| crystal | space group | system | method | remark | result |
|---|---|---|---|---|---|
| orthorhombic Si2 Ti1 | Cmcm, no. 63 | site-exchange disorder, long-range order parameter 0.91, where 1 is ordered and 0 random, atoms at rest, averaged over directions | LDA + Kubo-Greenwood on PBEsol geometries | not checked against measurements | residual resistivity 138 μΩ cm |
| ionizing collision of an electron with a free PdOF molecule producing PdF + O⁺ + 2e | - | - | r²SCAN-D4//ωB97X-D3(BJ) | not checked against measurements | thermochemical threshold energy at 0 K 17.24 eV |
| clean RuAl(110) with adsorbed HI | - | coverage 1.00 per nm², intact | vdW-DF2 | at best metastable, as a reacted form is lower in r2SCAN+rVV10 | shortest bond from adsorbate I to surface Ru 2.91 Å |
| amorphous In-Zn-O with In:Zn = 2:1 | - | In atom (bonded to 5 O at 2.07 to 2.20 Å), defect-free, quenched sample 1 | r²SCAN with semicore states | such values missed their lab check, which had only other elements; a learned potential made the glass | quadrupole coupling C_Q of ¹¹⁵In 145 MHz |
| amorphous InGaZnO4 with 6.9 OH groups per square nanometer | - | reaction O-H* + O-Si(SiCl3)Cl2* → (O)2Si(SiCl3)Cl* + HCl (later ligand exchange; following O-H* + Si2Cl6 → O-Si(SiCl3)Cl2* + HCl; the grafted Si is bonded to one O of the surface; SiCl3 = trichlorosilyl), 1.16 nm² cell | transition-state theory on rev-vdW-DF2//r²SCAN+rVV10 | r2SCAN+rVV10 missed its lab check on barriers; may be largely strain; one patch of a glass that a learned potential made | log10 of the rate constant of crossing the barrier in s⁻¹ (100 °C) 7.5; log10 of the rate constant of crossing the barrier in s⁻¹ (200 °C) 8.5; log10 of the rate constant of crossing the barrier in s⁻¹ (300 °C) 9.2; log10 of the rate constant of crossing the barrier in s⁻¹ (400 °C) 9.7 |
| amorphous Ta2O5 surface bearing 4.7 OH groups per nm² | - | reaction O-H* + Si(nPr)(OMe)3 → O-Si(nPr)(OMe)2* + MeOH (Si(nPr)(OMe)3 = trimethoxy(propyl)silane), 1.27 nm² cell | optB88-vdW//r²SCAN+rVV10 | not checked against measurements; one patch of a glass that a learned potential made; other bonds change too; the slab has a lower form | reaction energy (from the separated reactants to the adsorbed products) -2.05 eV; reaction energy (from the separated reactants to the separated products) -1.23 eV; desorption energy of the gaseous product 0.82 eV |
| elementary step *IrCl(CO)3 + *SiCl3 → *Ir(CO)3 + *SiCl4 on the Si-terminated (011) surface of IrSi (b < a < c setting) | - | - | RPBE//rev-vdW-DF2 | this method puts whole depositions too far uphill | reaction energy (each species adsorbed separately) 0.54 eV |
| the aqueous equilibrium [In(H2O)6]³⁺ + C2H4O7P2⁴⁻ ⇌ [In(C2H5O7P2)(OH)(H2O)3]⁻ + 2 H2O | - | ligand, in any protonation state: 1-hydroxyethane-1,1-diphosphonate | r²SCAN-D4/SMD//B3LYP-D4 with no outer waters | the same calculation in ωB97M-V/SMD missed its lab check; the method's mean absolute error on like measurements is 8.8 log units | log10 of the binding constant at 25 °C 49.2 |
| the gas-phase ion-pair formation e⁻ + AlH2(NH2) → AlH2⁺ + NH2⁻ + e⁻ | - | - | PBE0-D3(BJ)//ωB97X-D3(BJ) | not checked against measurements | thermochemical threshold energy at 0 K 11.13 eV |
| 2-atom Rh nucleus on low-cristobalite SiO2(101) covered with 4.9 Si-CH3 moieties per nm² | - | lowest form found, unreacted with the surface | DFT (PBEsol) | the same calculation in r2SCAN+rVV10 missed its lab check; an atom lies within the surface; rests on an intact structure that is metastable against reacting with the surface | binding energy per atom against isolated adatoms (positive if bound) 0.29 eV; energy to detach one atom as an isolated adatom 0.57 eV |
| α-AlF3(01-12) plus one AlF3 unit | - | ligand transfer F* + SiCl2(CH3)2 → Cl* + SiFCl(CH3)2, which hands Cl to the added Al atom (originally bonded to 5 F), 1.92 nm² cell | transition-state theory on RPBE//r²SCAN+rVV10 | r2SCAN+rVV10 missed its lab check on barriers; the barrier may be largely the molecule's release from another site | log10 of the rate of crossing the barrier in s⁻¹ (from the gas at 1 Torr, per free site, 150 °C) -15.8; log10 of the rate of crossing the barrier in s⁻¹ (from the gas at 1 Torr, per free site, 250 °C) -12.7; log10 of the rate of crossing the barrier in s⁻¹ (from the gas at 1 Torr, per free site, 350 °C) -10.5 |
| 4H-SiC | P63mc, no. 186 | oxygen atom occupying a carbon lattice site next to a boron atom occupying a carbon lattice site, 4H polytype, charge 0, spin 1/2, on the hexagonal site of C and the quasi-cubic site of C, about Cs symmetry, nucleus: Si with 3 C at 1.86 to 1.87 Å, with the most spin | r²SCAN on HSE06 geometries | the isotropic part lacks core polarization | isotropic ²⁹Si hyperfine coupling a -404 MHz; axial ²⁹Si hyperfine coupling b (A∥ = a + 2b) -64.2 MHz |